Simulation summary

compound  case  method  remark  log10 of the equilibrium constant at 25 °C
binding of H₂NSO₃⁻ to [TaO(OH)₃(H₂O)₂] in water with uptake of one H⁺ to form [Ta(H₂NSO₃)(OH)₄(H₂O)] and H₂O  ligand, in any protonation state: sulfamate  r2SCAN-D4/SMD//B3LYP-D4 with no outer waters and a literature proton hydration energy  not checked against measurements, and ωB97M-V/SMD's mean absolute error on binding constants is 8.1 log units  4.4
the aqueous equilibrium [Sn(OH)4(H2O)2] + C2H5NO2 ⇌ [Sn(C2H4NO2)(OH)3(H2O)] + 2 H2O  ligand, in any protonation state: glycinate  ωB97M-V/SMD//B3LYP-D4 with 12 explicit outer waters plus a DLPNO-CCSD(T) correction found without them  not checked against measurements, and ωB97M-V/SMD's mean absolute error on binding constants is 1.8 log units  4.6